{"compound": "V3C", "space_group": "Pnma, No. 62", "method": "GFN1-xTB (tight binding)", "remark": "doubtful: it relaxed to a cell whose proportions differ from the given one's by over 8%", "total-energy difference E − E_Cmcm [meV/atom]": -41.89}
{"compound": "SnSe", "space_group": "F-43m, No. 216", "method": "DFT-LDA", "remark": "doubtful: it includes the strain energy of another functional's geometry", "total-energy difference E − E_Cmcm [meV/atom]": 353.9}
{"compound": "NaHg", "space_group": "R-3m", "method": "WC", "remark": "doubtful: it includes the strain energy of another functional's geometry", "total-energy difference E − E_Cmcm [meV/atom]": 99.67}
{"compound": "La2GaTe", "space_group": "R-3m", "method": "DFT-LDA", "remark": "doubtful: it includes the strain energy of another functional's geometry", "total-energy difference E − E_Cmcm [meV/atom]": 91.06}
{"compound": "La2InTe", "space_group": "R-3m", "method": "hybrid DFT (HSE06)", "remark": "doubtful: it includes the strain energy of another functional's geometry", "total-energy difference E − E_Cmcm [meV/atom]": 90.30}
{"compound": "TiCoCu", "space_group": "P4/nmm", "method": "vdW-DF-cx", "remark": "doubtful: it includes the strain energy of another functional's geometry", "total-energy difference E − E_Cmcm [meV/atom]": 76.74}
{"compound": "HfGe2", "space_group": "P6/mmm, No. 191", "method": "WC", "remark": "doubtful: it includes the strain energy of another functional's geometry", "total-energy difference E − E_Cmcm [meV/atom]": 536.8}
{"compound": "YGe", "space_group": "F-43m, No. 216", "method": "hybrid DFT (HSE06)", "remark": "doubtful: it includes the strain energy of another functional's geometry", "total-energy difference E − E_Cmcm [meV/atom]": 1167}
{"compound": "Ga2IrBa", "space_group": "Cmmm, No. 65", "method": "DFT-LDA", "remark": "doubtful: it includes the strain energy of another functional's geometry", "total-energy difference E − E_Cmcm [meV/atom]": 67.43}
{"compound": "SnIr", "space_group": "Pm-3m, No. 221", "method": "SCAN", "remark": "doubtful: it includes the strain energy of another functional's geometry", "total-energy difference E − E_Cmcm [meV/atom]": 488.7}
{"compound": "Cs3H2F", "space_group": "Immm, No. 71", "method": "r2SCAN+D3(BJ)", "total-energy difference E − E_Cmcm [meV/atom]": -1.31}
{"compound": "VC", "space_group": "P63/mmc", "system": "started as wurtzite", "method": "RPA@r2SCAN", "remark": "doubtful: it includes the strain energy of another functional's geometry", "total-energy difference E − E_Cmcm [meV/atom]": -338.6}